r²SCAN+rVV10 gives monoclinic Cs2SnSe3 in C2/m a net moment of 0.00 μB/atom. DD-RSH-CAM with spin-orbit coupling predicts that orthorhombic InGa3N4 in Pmn21 has a calculated excess of the least direct gap over the band gap by DD-RSH-CAM of 0.00 eV.